DFT results

| Crystal | System | Theory | Remark | Segregation energy relative to a substitutional site in bulk Al3Sc (negative = favorable segregation) [eV] |
|---|---|---|---|---|
| Cl substituting for Sc at the coincidence interface of Al3Sc(111) with Ru(0001) | substituting for Sc 1.2 Å from the interface plane, one solute atom per 0.87 nm², matched at 3:13 surface cells, rotated by 16.1°, Ru strained by 2.7% and 2.7% | r²SCAN | not checked against measurements; an idealized interface, with no sites tried inside the Ru | -1.28 |
| S on the Sc site at the Σ11 (113)[1-10] symmetric tilt grain boundary in L1_2 Al3Sc | on the most open Sc site of the GB, 1 solute/1.11 nm² | r²SCAN | not checked against measurements; the solute relaxes over 1 Å off that site | -1.02 |